Simulation summary

At the GGA-PBEsol level, Cd5HgTe6 (P3m1) (remark: doubtful: the gap is so narrow that the bands may be inverted) shows an electron band mass of 0.03 m_0. According to r²SCAN, Y2LuLaO6 (Pm) (uniaxial [010] strain of -1%) (remark: doubtful) has an electron band mass of 1.21 m_0. According to SCAN, YLaSe3 (P3m1) has an electron band mass of 0.56 m_0. At the GGA-PBEsol level, Mg4ZnO5 (I4/m) (+2% biaxial strain in the (001) plane) shows an electron band mass of 0.31 m_0. According to rev-vdW-DF2, Na2H6SeSO10 (P1) has an electron band mass of 0.85 m_0. At the LDA level, Mg2Cd4S3Te3 (P3m1) shows an electron band mass of 0.11 m_0. At the r²SCAN level, BaSi6N8 (Imm2) (under +1.8% shear between [001] and [010]) shows an electron band mass of 1.11 m_0. At the LAK level, Ba2SrTi3O9 (Cmmm) (-2.25% uniaxial strain along [001]) shows an electron band mass of 0.67 m_0. At the RPBE+D3 level, BiGaO4 (P3121) shows an electron band mass of 0.44 m_0. At the r2SCAN+rVV10 level, SnPBr (P3m1) shows an electron band mass of 0.42 m_0. According to GGA-PBEsol, Al3As2Sb (Cm) (+3% biaxial strain in the (001) plane, other dimensions held) has an electron band mass of 0.08 m_0. In the lab, unstrained SiC (α, wurtzite, P63mc) shows an electron mass of 0.6 m_e. At the GGA-PBE level, 21R-SiC (biaxially strained by +3.6% in the (0001) plane, cell otherwise fixed) shows an electron band mass of 0.41 m_0. At the LDA level, a 2D sheet of Mo2W2S5Se3 (uniaxial strain ε_yy = +3.6%, y in-plane and ⊥ shortest lattice vector) shows an electron band mass of 0.37 m_0. According to PBE+D3(BJ), Janus SnSSe (P3m1) has an electron band mass of 0.32 m_0. Experimentally, SiO2 (amorphous) has an electron mass of 0.5 m_e (film, tunnelling effective mass, thermally grown thin oxide, Fowler-Nordheim tunnelling). At the GGA-PBEsol level, β-quartz SiO2 shows an electron band mass of 0.83 m_0. Experiment gives Zn2SnO4 (Fd-3m) an electron mass of 0.23 m_e. At the r²SCAN level, Zn2SnO4 (Pbam) shows an electron band mass of 0.21 m_0. At the r2SCAN+D3(BJ) level, Al2PAs (R3m) shows an electron band mass of 0.32 m_0. According to TASK, β-ZnP2 (P21/c) has an electron band mass of 0.36 m_0. According to GGA-PBE, ScInAl4N6 (Cm) (+1.5% biaxial strain in the (001) plane) has an electron band mass of 0.30 m_0. At the GGA-PBE level, Zn3Cd2Se4Te (Imm2) (biaxial ε_∥ = +1.5%, (001) plane) shows an electron band mass of 0.06 m_0. At the PBEsol+D3 level, Ba3AsPO8 (R3m) (uniaxial [0001] strain of +3%) shows an electron band mass of 0.49 m_0. According to r²SCAN, TaYO4 (P-4m2) (remark: doubtful) has an electron band mass of 0.74 m_0. At the GGA-PBE level, Ti3SiO8 (C2/m) (+0.8% biaxial strain in the (001) plane) shows an electron band mass of 0.94 m_0. According to rSCAN, Al2GaIn2Sb5 (Cm) (biaxial ε_∥ = -1.5%, (001) plane) has an electron band mass of 0.05 m_0.